Simulation summary

At the LDA+U level, rhombohedral BiO3Ru [R3m] (same cell size and shape as BiAlO3) (remark: doubtful) shows a largest spin moment on one atom of 0.000 μB.
According to DFT (PBE), rhombohedral HgIn [R-3m] (-2.25% biaxial strain parallel to (0001), zero out-of-plane strain) (remark: doubtful) has an energy relative to the unstrained cell of 5.227 meV/atom.
According to DFT (PBE), hexagonal Mo3NaO9 [P6/mmm] has a volume of 14.1 Å³/atom.
At the PET-OMat-S (machine-learned potential) level, orthorhombic AgAl4Cu [Cmmm] shows a bulk modulus of 78 GPa.
According to PET-OMAD-S (machine-learned potential), trigonal HgMgTe3Zn [P3m1] has a lowest optical phonon at the zone centre (negative if imaginary) of 18.78 cm⁻¹.
At the DFT (PBE) level, orthorhombic O6Pb2SnTi [Pmm2] shows a lowest optical phonon at the zone centre (negative if imaginary) of 46.63 cm⁻¹, a mean electronic relative permittivity of 5.743 and a long-wavelength refractive index (mean over directions) of 2.397.
According to DFT (PBEsol), Fe9PtSn2 [Cmmm] (+1.2% uniaxial strain along [100]) has a lattice constant a of 5.323 Å, a lattice constant b of 15.85 Å, a lattice constant c of 3.696 Å, a density of 9.963 g/cm³, a mean distance to the nearest neighbour of 2.606 Å and a shortest distance from Pt to its first shell of neighbours of 2.601 Å.
At the rSCAN level, tetragonal NbO6RuSr2 [I4/m] (-0.5% (001) biaxial strain) shows a density of states within about 0.2 eV of the Fermi level of 0.312 states/eV per atom, a spin polarisation near the Fermi level of -99.85 % and a largest spin moment on one atom of 0.819 μB.
At the DFT (PBE) level, Sr2TiRuO6 [I4/m] (-1.2% biaxial strain in the (100) plane) shows a lattice constant c of 7.826 Å, a density of 5.755 g/cm³, a mean distance to the nearest neighbour of 2.099 Å, a shortest distance from O to its first shell of neighbours of 1.943 Å, a longest distance from O to its first shell of neighbours of 1.985 Å and a strain normal to the (100) plane of 0.978 %.
According to MACE-MPA-0 (machine-learned potential), trigonal CdCu2O4Sn [P-3m1] has a bulk modulus of 99 GPa.
According to DFT (PBEsol), Fe [I4/mmm] (-3% biaxial strain in the (100) plane, other dimensions held) has a density of states within about 0.4 eV of the Fermi level of 1.296 states/eV per atom and a largest spin moment on one atom of 1.205 μB. Experimentally, unstrained Fe (γ (fcc), Fm-3m) has an ordered moment of 0.7 μB (for Fe, approximate, metastable γ-Fe at low temperature).
According to DFT (PBEsol), monoclinic Al2B5P8Sc [Cm] has a volume of 14.6 Å³/atom.
According to DFT (PBEsol), tetragonal GeSc2Se2Te2 [I-4m2] (uniaxial [100] strain of +3%, laterally clamped) has a mean distance to the nearest neighbour of 2.769 Å, a shortest distance from Ge to its first shell of neighbours of 2.804 Å and a longest distance from Ge to its first shell of neighbours of 2.920 Å.
At the DFT (PBEsol) level, tetragonal AlLaO4Pb [I4mm] shows a hole mass (harmonic mean over directions) of 0.629 m_e, a shear modulus (Hill average) of 62.05 GPa, a Young's modulus (Hill average) of 164.5 GPa, an elastic constant C11 of 251.2 GPa and an elastic constant C12 of 104.0 GPa.
At the DFT (PBEsol) level, cubic Cu4ScY3 [Im-3m] (+1.5% (001) biaxial strain) shows a calculated band gap of 0.00 eV.
According to DFT (PBEsol), monoclinic LiNbO3 [P21/c] (uniaxially strained by +3% along [010]) has an energy relative to the unstrained cell of 3.686 meV/atom and a uniaxial stress, positive in tension of 3.437 GPa.